{"formula": "CuBeAlSi2S7", "sg": "P31", "xc": "DD-r2SCANH with spin-orbit coupling", "theoretical energy gap [eV]": 3.6}